compound	system	functional	result
orthorhombic antipolar Hf₀.₅Zr₀.₅O₂ (space group No. 61, Pbca) containing titanium on 6.25% of its cation sites	polar-phase (111) in-plane lattice, ε∥ = 0%, this phase in its lowest-energy epitaxial orientation, single quasirandom Hf₁₅Zr₁₅Ti₂O₆₄ supercell	r2SCAN+rVV10	mean Bader charge of Ti 2.36 e; mean Bader charge of Hf 2.73 e; mean Bader charge of Zr 2.69 e; mean Bader charge of O -1.34 e
antipolar orthorhombic (Pbca) HfO2 with Ti on 6.25% of the cation sites	clamped to the polar phase's (001) plane at -1% biaxial strain, in its own lowest orientation, one quasi-random Hf30Ti2O64 cell	r2SCAN+rVV10	mean Bader charge of Ti 2.36 e; mean Bader charge of Hf 2.73 e; mean Bader charge of O -1.35 e
polar orthorhombic ZrO₂ with Ti substituting for 6.25% of the cations	(111) film, biaxial strain ε = -2%, one quasi-random cation arrangement in a Zr₃₀Ti₂O₆₄ cell	r2SCAN+rVV10	mean Bader charge of Ti 2.35 e; mean Bader charge of Zr 2.69 e; mean Bader charge of O -1.33 e